Calculated properties

At the r2SCAN level, neutral antisite Sc on the Cu sublattice (ScCu) in Sc2Rh4Cu2B (space group I4/mmm, tetragonal) (36-site supercell) shows a mean outward NN displacement Δr around the defect of 0.161 angstrom and a largest atomic shift in the host crystal of 0.161 angstrom.
At the HSE06 level, Hf2VZn (space group P4/mmm, tetragonal) shows a density of states within about 0.4 eV of the Fermi energy of 0.940 states/eV per atom.
At the r2SCAN level, a neutral Sb vacancy defect (VSb) (3-fold site) in Sr2Mg2Sb3 (space group P-1, triclinic) (28-atom supercell, referenced to the pure elements) shows a formation energy of 3.1 eV.
At the PBEsol level, CaFeCoC2 (space group I-4m2) shows a density of states within about 0.2 eV of the Fermi energy of 0.425 states/eV per atom.
At the HSE06 level, Sb substituting for P in BaGaP2O8 (space group P-3) (1 in 6) shows a substitution energy E_sub of 5.6 eV.
At the r2SCAN level, CoGa4Al (space group I4/mcm, tetragonal) shows an a-axis length of 6.274 angstrom and a c of 9.346 angstrom.
At the HSE06 level, a ZnWO4(010) slab (space group P2_1/c, monoclinic) (7.0 Å thin film) shows a ⟨dNN⟩ of 1.837 angstrom, an extent of the slab's atomic coordinates along the surface normal of 7.049 angstrom and a shortest interatomic distance of 1.751 angstrom.
According to PET-OMAD-S (machine-learned potential), Au4Ag3 (space group Immm) has a Hill-averaged shear modulus GH of 34.37 GPa, a Hill-averaged Young's modulus of 95.14 GPa, a ν_VRH of 0.384, a vL (polycrystal) of 3.410 km/s, a transverse elastic wave velocity in the polycrystal of 1.480 km/s and a θD^el of 194.3 K.
At the r2SCAN+D4 level, a neutral Ga vacancy defect (VGa) (site 5 of 5) in InGa5Sb6 (space group P3m1, trigonal) (36-atom supercell, referenced to the pure elements) (remark: doubtful) shows a formation energy of 2.3 eV.
At the optB86b-vdW level, an anti-Ruddlesden-Popper Na4OI2(100) slab (11.6 Å thin film) (remark: doubtful: it includes the strain energy of another functional's geometry) shows a γ_surf of 0.4 J/m^2.
According to HSE06, a RuCo5Al6(010) slab (space group Cmmm, orthorhombic) (12.1 Å thin film) has a calculated energy band gap of 0.0 eV.
According to PET-MAD-S 1.6 (machine-learned potential), HfNbZr2Ti4As4 (space group Amm2, orthorhombic) has a transverse elastic wave velocity in the polycrystal of 2.814 km/s and a θD^el of 361.9 K.
At the HSE03 level, a neutral Al interstitial (Al(i)) in La3AgAl3Ge2 (space group P31m, trigonal) (27-site supercell) shows a density of states within about 0.4 eV of the Fermi energy of 0.404 states/eV per atom.
According to r2SCAN, V2NiRh (space group Cmcm, orthorhombic) has a calculated energy band gap of 0.0 eV.
According to HSE06, a two-dimensional (2D) nanosheet of SrInBF6 (space group P1, triclinic) (1-layer slab) has a calculated Eg^dir of 4.398 eV.
According to PBEsol, an Y2PdCuAl4(010) slab (space group Amm2, orthorhombic) (6.4 Å thin film) has a density of states within about 0.2 eV of the Fermi energy of 0.781 states/eV per atom.
According to PBEsol, Ir2S3 (space group Pbcn, orthorhombic) has an atomic volume of 15 Å^3/atom.
According to r2SCAN, Hf5MoSi4 (space group P4/m, tetragonal) has a calculated energy band gap of 0.0 eV.
According to MS0, Br at the Te position (BrTe) (6-fold site) in Nb3Te4 (space group P6_3/m, hexagonal) (1/16 substitution) (remark: doubtful: it includes the strain energy of another functional's geometry) has a substitution energy E_sub of 0.4 eV.
According to PBEsol, Cd4HgSeTe4 (space group Cm, monoclinic) has a θD^el of 158.2 K.
According to r2SCAN, a neutral Rh vacancy defect (VRh) (site 2 of 3) in Mo3Rh5 (space group Amm2, orthorhombic) (32-site supercell) has a density of states within about 0.4 eV of the Fermi energy of 0.799 states/eV per atom.
At the HSE06 level, a Mo6Ni7(10-11) slab (space group R-3m, rhombohedral) (12.1 Å thin film) shows a vacuum work function of 4.4 eV.
At the r2SCAN+D3(BJ) level, a sheet of CdCl2 (space group R-3m) (3 layers) (remark: doubtful) shows a hole eff. mass (directional harmonic avg.) of 4.478 m_0.
According to LAK, HfZrTi6N8 (space group Fmmm, orthorhombic) has a calculated energy band gap of 0.0 eV.
According to HSE06, a neutral Rb interstitial (Rb(i)) in Rb3NbSe3Te (space group R3m, rhombohedral) (32-atom supercell, referenced to the pure elements) (remark: doubtful: it includes the strain energy of another functional's geometry) has a formation energy of 0.6 eV.
At the LDA level, D022 TaAl3 shows a density of states within about 0.4 eV of the Fermi energy of 0.188 states/eV per atom.
At the r2SCAN level, CaNi2In2 (space group I4/mmm, tetragonal) shows an a-axis length of 4.344 angstrom, a c of 10.41 angstrom, a D_calc of 6.541 g/cc, a ⟨dNN⟩ of 2.607 angstrom and a shortest interatomic distance of 2.254 angstrom.
According to r2SCAN, Au substituting for Pt (site 3 of 4) in HfPt9Zn2 (space group P4/mmm) (1 in 18) has a density of states within about 0.4 eV of the Fermi energy of 0.625 states/eV per atom.
At the HSE06 level, Ag at the Pd position (AgPd) (site 3 of 7) in Fe3Pd13 (space group Amm2, orthorhombic) (1/26 substitution) (remark: doubtful) shows a total spin magnetic moment of the cell of 27.91 Bohr magnetons.
According to r2SCAN, a RbKBi2O4(100) slab (space group C2, monoclinic) (16.3 Å thin film) has an ionisation energy of 5.3 eV.
At the r2SCAN level, Hg at the Cd position (HgCd) in NaCdAs (space group F-43m, cubic) (dopant: Hg, 12.5%) shows an a-axis length of 6.555 angstrom, an average bond length at the dopant site (4 nearest neighbors) of 2.861 angstrom and a change in cell volume per atom of 0.191 %.
According to r2SCAN, a sheet of Pt2SSe3 (remark: doubtful) has a CBM depth below vacuum of 4.6 eV.